{"formula": "amorphous SiO2 terminated with free OH groups at 1.4 per nm²", "case": "etch step (*O)SiF3 + H2O(g) → *OH + SiF3(OH)(g) (H2O breaking the last Si-O back bond; once the site has reacted with 2 HF), reacting Si initially has nearest neighbors F at 1.56, 1.57 and 1.58 Å and O at 1.59 Å and loses its bond to the one at 1.59 Å, 1.45 nm² cell", "xc": "rev-vdW-DF2//r2SCAN+rVV10", "remark": "not checked against measurements; one patch of a glass that a learned potential made; one site of one small amorphous model; the surface is metastable, as it has a lower form", "E_ads = E(surface + reactant) − E(surface) − E(reactant) [eV]": -0.54, "E_rxn (non-interacting products minus non-interacting reactants) [eV]": 0.25, "E(separated products) − E(separated reactants) at the best site found [eV]": 0.18, "final-state energy relative to the separated reactants (products still adsorbed) [eV]": -0.51, "desorption energy E_des of the volatile product [eV]": 0.76}